Computed values

compound  symmetry  theory  remark  E − E(I41/amd) [meV/atom]
MoGa  R-3m  MACE-MPA-0 (machine-learned potential)  -  -49.46
cubic CeSn  Pm-3m  WC  doubtful: it includes the strain energy of another functional's geometry  66.79
alpha-quartz SiO2  -  r²SCAN+D3(BJ)-ATM  -  -59.43
HfZrO4  Cmmm  PBEsol  -  8.53
orthorhombic ScCrO4  Cmcm  LAK  doubtful: it includes the strain energy of another functional's geometry  24.31
hexagonal LiFeSe2  P63mc  r²SCAN  doubtful: it includes the strain energy of another functional's geometry  7.27